Compound; Symmetry; Case; Method; Cell length a [angstrom]; c-axis length [angstrom]; Crystal density [g cm⁻³]; Mean nearest-neighbour distance [angstrom]
RbYCr2O6; P4/mmm, #123; no spin; PBE; 3.828; 7.484; 5.668; 2.038